Within PET-OMat-S (machine-learned potential), a sheet of SnS (remark: without LO-TO splitting) is found to have a highest Γ-point phonon frequency of 293 cm⁻¹.